Task: estimate the DFT (r2SCAN) result for Pd5Pt5Sr2 [Pmmm].
Answer: DOS at EF 0.65 per eV per atom

Task: estimate the DFT (r2SCAN) result for V6PdAs [Pm-3].
Answer: DOS at EF 0.92 per eV per atom

Q: What does DFT (r2SCAN) give for RuSbSc [Pnma]?
A: The DOS at EF is 0.21 per eV per atom.

Q: What does DFT (r2SCAN) give for Ti3TaIn2 [P4/mmm]?
A: The DOS at EF is 0.41 per eV per atom.

Task: estimate the DFT (r2SCAN) result for Al3SiTb6 [I4/mcm].
Answer: DOS at EF 0.52 per eV per atom

Q: What does DFT (r2SCAN) give for IrTiZr [Pnma]?
A: The DOS at EF is 0.75 per eV per atom.

Task: estimate the DFT (r2SCAN) result for Al4Cu2Sc3 [C2/m].
Answer: DOS at EF 0.63 per eV per atom

Q: What does DFT (r2SCAN) give for YZrRu6B4 [Pmmm]?
A: The DOS at EF is 0.73 per eV per atom.